Computed values

tetradymite-type Hf₂PTe₂ | r2SCAN+rVV10 | density ρ 8.64 g/cm³ | energy relative to competing phases -7 meV/atom | cohesive energy 5.56 eV per atom | D(E_F) 0.29 per eV per atom
BaAl4Te7 in Pmn21 | r²SCAN | density ρ 4.55 g/cm³ | energy relative to competing phases 38 meV/atom | cohesive energy 3.52 eV per atom
Be2 Mn1 Ti2 in Fdd2 | r²SCAN | density ρ 4.33 g/cm³ | cohesive energy 4.13 eV per atom | D(E_F) 0.624 per eV per atom
γ-disodium tetrafluoroberyllate | r²SCAN | density ρ 2.53 g/cm³ | energy relative to competing phases -30 meV/atom | cohesive energy 4.60 eV per atom; vs measured: density = 2.47 g/cm³ (orthorhombic, 298 K)
TaBO4 in I41/amd | r2SCAN+rVV10 | density ρ 8.05 g/cm³ | energy relative to competing phases -89 meV/atom | cohesive energy 7.33 eV per atom; vs measured: density = 7.86 g/cm³ (behierite)
Co1 Hg1 O2 in P2/m | r2SCAN+U | density ρ 8.50 g/cm³ | energy relative to competing phases 86 meV/atom
As1 Nb1 Ru1 in F4̄3m | r²SCAN | density ρ 8.54 g/cm³ | energy relative to competing phases -74 meV/atom | cohesive energy 5.80 eV per atom
trirutile zinc antimonate | r²SCAN | density ρ 6.60 g/cm³ | cohesive energy 4.23 eV per atom; vs measured: density = 6.75 g/cm³ (tetragonal, C4 type)